crystal, symmetry, system, method, remark, total magnetization of the cell [Bohr magnetons], maximum local spin moment [Bohr magnetons]
Al2Ti2GeO9, C2/m, "H substitutional on O (site 3 of 7), 1-in-18 replacement", PBEsol, doubtful, 0.500, 0.132